Calculated properties

r²SCAN+U predicts that monoclinic HfO9V3 (Cc, monoclinic) has a saturation magnetic polarisation J_s of 0.053 T.
r2SCAN gives hexagonal AgLa5Pb3 (P63/mcm, hexagonal) a saturation magnetic polarisation J_s of 0.079 T and a spin polarisation at the Fermi level of 85 %.
r²SCAN+rVV10 gives La6SnAs4 (Cmcm) a saturation magnetic polarisation J_s of 0.030 T and a spin polarisation at the Fermi level of -3 %.
r2SCAN predicts that rhombohedral AmC2FO6Ra (R-3m, rhombohedral) has a saturation magnetic polarisation J_s of 0.48 T.
r2SCAN gives Mn5Sn7 (I4mm) a saturation magnetic polarisation J_s of 0.50 T and a spin polarisation at the Fermi level of -17 %.
r2SCAN predicts that orthorhombic CoCrIr2 (Cmcm, orthorhombic) has a saturation magnetic polarisation J_s of 0.081 T and a spin polarisation at the Fermi level of -30 %.
r²SCAN+U gives monoclinic O9TiV3 (Cc, monoclinic) a saturation magnetic polarisation J_s of 0.058 T.
r²SCAN+U predicts that tetragonal Cl4NaPu (P4/mmm, tetragonal) has a saturation magnetic polarisation J_s of 0.38 T.
r²SCAN+rVV10 predicts that rhombohedral Ac3CeK4S8 (R-3m, rhombohedral) has a saturation magnetic polarisation J_s of 0.024 T.
r²SCAN+U gives cubic Cs3F6Mo (Fm-3m, cubic) a saturation magnetic polarisation J_s of 0.15 T.
r2SCAN predicts that orthorhombic Fe3Rh3V2 (Pmmm, orthorhombic) has a saturation magnetic polarisation J_s of 0.69 T and a spin polarisation at the Fermi level of -73 %.
r2SCAN predicts that tetragonal Fe4MgPt5 (P4/mmm, tetragonal) has a saturation magnetic polarisation J_s of 1.18 T and a spin polarisation at the Fermi level of -55 %.